Computed values

AlInLa$_2$O$_2$Sr$_4$ [I4/mmm], cell parameters taken from Ca$_4$La$_2$AlInO$_2$; LDA (VWN); DOS within ~0.2 eV of E$_F$: 0.458 states/eV per atom
mercuric oxide [I4/m], cell parameters taken from CdO; rVV10; calculated minimum direct band gap: 1.210 eV
gold copper fluoride (AuCuF$_6$) [R$\bar{3}$]; SG4 (remark: without LO-TO splitting); highest phonon wavenumber at q = 0 (without LO–TO splitting): 549 1/cm
Al$_4$AsIn$_3$P$_6$ [R3m]; HSE; calculated minimum direct band gap: 2.272 eV
ZrTiTe6 [Pm]; LDA (VWN) (remark: doubtful: it includes the strain energy of another functional's geometry); ΔE$_{mix}$ vs. P21/m ZrTe$_3$ and P21/m TiTe$_3$: 8.520 meV atom⁻¹
TaNbAu8 [Cmmm]; GGA-PBEsol; lowest ω$_{opt}$(Γ) (< 0 if imaginary): 52.48 1/cm
Ta-Nb-W compound TaNb$_2$W$_3$ [P4/mmm]; GGA-PBEsol; formation energy from the elements: -0.06 eV per atom
CsK2Cl3 [P-3m1]; HSE; formation energy from the elements: -2.06 eV per atom